First-principles data

single Cl-for-O substitution in an amorphous oxide with cation composition In:Ga:Zn = 3:2:1, at an O site originally bonded to Ga at 1.88 Å, Ga at 1.89 Å, In at 2.25 Å, In at 2.29 Å by HISS (remark: a learned potential made the glass; not checked against measurements; one site in one model; one of its charges may have a lower form; includes a lasting rearrangement of the glass) -> transition level below conduction band (+1/-1) -0.29 eV
intact O2 molecule in the interstitial space of amorphous In–Ga–Zn oxide (In/Ga/Zn = 3/1/2), at a site beside a void where it rests at charge 0 as a triplet O2 molecule, with O bonded to Zn at 2.27 Å, and O bonded to Zn at 2.13 Å by hybrid DFT (HSE06) (remark: a learned potential made the glass; not checked against measurements, and a related check on crystals missed; one site in one model; includes a lasting rearrangement of the glass) -> transition level below conduction band (-1/-2) 0.25 eV
interstitial O in amorphous In-Ga-Zn oxide (In:Ga:Zn = 3:1:1), at a site where it rests at charge 0 as a peroxide ion, with O bonded to Zn at 2.00 Å, In at 2.19 Å, In at 2.21 Å, and O bonded to In at 2.33 Å, In at 2.42 Å, Zn at 2.50 Å, In at 2.55 Å by DFT (r2SCAN) (remark: a learned potential made the glass; not checked against measurements, and a related check on crystals missed; a single hole may be bound too weakly; one site in one model; includes a lasting rearrangement of the glass) -> transition level below conduction band (-1/-2) 0.52 eV, transition level above valence band (-1/-2) 0.54 eV
H_O (one H on an O site) in amorphous In-Sn-Zn oxide with In:Sn:Zn = 1:1:1, mean over sites by hybrid DFT (HSE06) (remark: a learned potential made the glass; not checked against measurements; the RPA puts such levels lower in energy; some of its traps are shallow in r2SCAN, and may ionise in a larger cell; at some sites another trap is over 1 eV lower) -> transition level below conduction band (+1/-1) -0.90 eV, transition level below conduction band (+1/-1, after any downhill hop at each charge) -1.07 eV